Computed values

| compound | space group | functional | lowest zone-center optical phonon frequency (negative if imaginary) [cm⁻¹] |
|---|---|---|---|
| TiPd2Au4 | C2/m | DFT (PBEsol) | 78.18 |